C2 Nb3 Sn2 Ti1 (P3m1, no. 156) / LDA / formation energy -0.61 eV/atom
Hg4 Se1 Te4 Zn1 (Imm2, no. 44) / HSE06 / theoretical smallest direct gap 0.159 eV
Ag2 Ca1 Sn1 Te4 (I4̄2m, no. 121) / PET-OMAD-S (machine-learned potential) / volume 34.7 Å³/atom
Ca1 F6 Mn1 (C2/m, no. 12) / HSE06 / net magnetic moment 0.38 μB/atom